Ni-for-Si substitution at the CSL interface of tetragonal MoSi2(110) and TiN(111) (Ti-terminated), 1 solute per 0.71 nm², 4:9 surface unit cell match, twist angle 0.1°, TiN strain 0.9% and 0.6%; PBEsol (remark: the same calculation in r2SCAN missed its lab check; an idealized interface, with no sites tried inside the TiN; the conductor would break within itself first); free-surface minus interface segregation energy per solute atom (Rice-Wang, negative = embrittling), with the solute on the MoSi2 fracture surface: -0.62 eV
a single Al adatom at a close-packed step of fcc Co(100); transition-state theory on r2SCAN+rVV10 with RPBE's prefactor (remark: this method missed its lab check on barriers; the prefactor is assumed, and may be tenfold off); per-path rate constant for interlayer exchange down the step at 25 °C: 41 s⁻¹; per-path rate constant for interlayer exchange down the step at 100 °C: 7000 s⁻¹; per-path rate constant for interlayer exchange down the step at 250 °C: 2.5e+06 s⁻¹; per-path rate constant for interlayer exchange down the step at 400 °C: 6.3e+07 s⁻¹
OCCH2CO on Ir(100); optB88-vdW//rev-vdW-DF2 (remark: the same calculation in rev-vdW-DF2 missed its lab check); E_form (ref. H2O(g), CH4(g), H2(g)): 3.01 eV
*SiI2CH2CHCH2 → *SiICH2CHCH2 + *I on the Co/Si-terminated CoSi2(110) facet; optB88-vdW//rev-vdW-DF2 (remark: the same calculation in rev-vdW-DF2 missed its lab check); barrier height from the adsorbed reactant to the transition state: 0.06 eV
borophosphosilicate glass with three B and two P to 14 Si (modelled as Si28B6P4O75), reaction Si-O + CH3OH → Si-OCH3 + H-O of one molecule with one Si-O bond, lowest found in a search over such bonds; r2SCAN+rVV10 (remark: barely checked against measurements; the glass is a bond-switching model; probably about 0.2 eV too low, to judge by coupled cluster on molecules; includes a lasting rearrangement of the glass; a higher saddle may lie on the way); reaction barrier measured from the free molecule and the empty glass: 0.02 eV
diamond cubic Si [Fd-3m], B on Si's site next to N on Si's site, net spin 0 μB at charge 0 and 1 μB at charge -1; DD-r2SCAN (remark: such values missed their lab check); PL FWHM (0 K, electron capture, initial charge 0): 0.10 eV; emission FWHM at 0 K for hole capture in charge state -1: 0.13 eV
alpha-alumina [R-3c, #167], vacancy–Y defect pair (V(O)–Y(Al)), overall spin moment 1 μB when the defect charge is -1, 0 μB when it is -2; DD-r2SCAN (remark: the spin is unsure); configuration coordinate displacement ΔQ for the -1/-2 transition: 1.65 amu^½ Å; largest shift in atomic position between the relaxed -1 and -2 charge states: 0.20 angstrom
KTaO3 perovskite, (111) epitaxial film at a biaxial misfit strain of -2%, R-3m phase, pseudocubic axes chosen so that a ≤ b ≤ c; LDA (remark: the same calculation in r2SCAN+rVV10 missed its lab check; r2SCAN+rVV10 missed a lab check of how strain shifts anatase's soft mode; the soft mode is very sensitive to the pseudopotentials); soft-mode frequency ω_s in the a direction: 112 cm⁻¹; soft-mode frequency ω_s in the b direction: 112 cm⁻¹; ω_soft (E ∥ c): 112 cm⁻¹; soft-mode fraction of the ionic dielectric constant along a: 0.38; fractional soft-mode contribution to ε_ion along b: 0.38; soft-mode fraction of the ionic dielectric tensor component ε_ion,cc: 0.38
amorphous SiO2 terminated with free OH groups at 1.4 per nm², etch step (*O)2SiF2 + HF(g) + H2O(g) → (*O)SiF3 + *OH + H2O(g) (HF breaking the Si-O back bond, with H2O as the proton's relay; once the site has reacted with 1 HF), Si site with initial bond lengths Si-F 1.58, 1.58 Å and Si-O 1.59, 1.61 Å, breaking the 1.61 Å bond, 1.45 nm² cell; r2SCAN+rVV10 (remark: this method missed its lab check on barriers; one patch of a glass that a learned potential made; one site of one small amorphous model; the surface is metastable, as it has a lower form); activation energy from the adsorbed state: 0.97 eV; barrier height relative to the separated reactants: -0.37 eV; reverse barrier from the adsorbed products: 1.13 eV
amorphous In-Ga-Zn oxide (In:Ga:Zn = 2:1:3), O atom (bonded to 1 Ga and 4 Zn; 3.01 Å from the defect) at an O vacancy (charge 0; the missing O was bonded to 1 In, 1 Ga and 2 Zn; nearest metals Zn at 1.6 Å, Zn at 1.6 Å, In at 2.0 Å, Ga at 2.3 Å and Zn at 3.3 Å); HSE06 on r2SCAN geometries (remark: such values missed their lab check; a learned potential made the glass); electric quadrupole coupling constant C_Q of the O-17 nucleus: -1.27 MHz
fluorinated m-HfO2(-111) (18.3 F nm⁻²) after 4.6 nm⁻² O → 2 F exchanges, one impact of a neutral 25 eV Ar atom, normal incidence, aimed 0.1 Å from the highest Hf atom, on a line passing 1.35 Å from F 1.2 Å above the top and 1.67 Å from F 1.0 Å above the top, slab at 0 K, depth measured below the host's highest atom, negative above it; r2SCAN molecular dynamics (remark: one trajectory, not a mean); depth z of the projectile 1.2 fs into the simulation: -4.41 angstrom; depth z of the projectile 7.1 fs into the simulation: -3.76 angstrom; depth z of the projectile 13 fs into the simulation: -3.12 angstrom; depth z of the projectile 19 fs into the simulation: -2.49 angstrom; depth z of the projectile 26.8 fs into the simulation: -1.82 angstrom; depth z of the projectile 31.4 fs into the simulation: -1.62 angstrom
unmodified rhodium (111), ordered monolayer of the alkyne C14H26 (R-C≡CH → RCC* + ½ H2, R = dodecyl), grafting density 4.6 molecules/nm², 2 per simulation cell; optB88-vdW on rev-vdW-DF2 geometries (remark: not checked against measurements); average reaction energy per adsorbate (uncoated surface and gas as reference, negative = favourable): -3.21 eV